* rhombohedral Zn8(ClO4)(NO3)15 (R3): r²SCAN+rVV10 calculated Eg 2.89 eV